{"formula": "FeMo2O8(O2)", "sg": "P-1, triclinic", "xc": "r2SCAN+rVV10", "stiffness matrix element C45 [GPa]": 6.0, "stiffness matrix element C46 [GPa]": 5.4, "stiffness matrix element C56 [GPa]": 0.7}
{"formula": "Y4(Te4O10)(SO4)4", "sg": "P-1, triclinic", "xc": "r2SCAN meta-GGA", "stiffness matrix element C24 [GPa]": -1.9, "stiffness matrix element C25 [GPa]": -3.9, "stiffness matrix element C26 [GPa]": 13.2, "stiffness matrix element C34 [GPa]": -7.2, "stiffness matrix element C35 [GPa]": -3.2, "stiffness matrix element C36 [GPa]": 8.0}
{"formula": "Ag2MgP2S6", "sg": "C2/c, monoclinic", "xc": "r2SCAN meta-GGA", "stiffness matrix element C11 [GPa]": 108, "stiffness matrix element C12 [GPa]": 44.6, "stiffness matrix element C13 [GPa]": 8.9, "stiffness matrix element C22 [GPa]": 111, "stiffness matrix element C23 [GPa]": 8.0, "stiffness matrix element C33 [GPa]": 24.3}
{"formula": "Sr2AuGa3", "sg": "Pmm2, orthorhombic", "xc": "r2SCAN meta-GGA", "stiffness matrix element C11 [GPa]": 51.9, "stiffness matrix element C12 [GPa]": 34.1, "stiffness matrix element C13 [GPa]": 33.8, "stiffness matrix element C22 [GPa]": 107, "stiffness matrix element C23 [GPa]": 32.3, "stiffness matrix element C33 [GPa]": 113}
{"formula": "AgAu6In", "sg": "Amm2", "xc": "r2SCAN meta-GGA", "stiffness matrix element C11 [GPa]": 149, "stiffness matrix element C12 [GPa]": 129, "stiffness matrix element C13 [GPa]": 124, "stiffness matrix element C22 [GPa]": 146, "stiffness matrix element C23 [GPa]": 126, "stiffness matrix element C33 [GPa]": 148}
{"formula": "Al5Sb3Se3", "sg": "Pmm2", "xc": "r2SCAN+rVV10", "stiffness matrix element C44 [GPa]": 20.9, "stiffness matrix element C55 [GPa]": 30.3, "stiffness matrix element C66 [GPa]": 10.9}
{"formula": "SmRu4B4", "sg": "I41/acd", "xc": "r2SCAN meta-GGA", "stiffness matrix element C11 [GPa]": 433, "stiffness matrix element C12 [GPa]": 150, "stiffness matrix element C13 [GPa]": 176, "stiffness matrix element C33 [GPa]": 418, "stiffness matrix element C44 [GPa]": 118, "stiffness matrix element C66 [GPa]": 93.2}
{"formula": "C2HN3", "sg": "Cmc2_1, orthorhombic", "xc": "r2SCAN meta-GGA", "stiffness matrix element C11 [GPa]": 620, "stiffness matrix element C12 [GPa]": 76.4, "stiffness matrix element C13 [GPa]": 97.7, "stiffness matrix element C22 [GPa]": 571, "stiffness matrix element C23 [GPa]": 69.5, "stiffness matrix element C33 [GPa]": 845}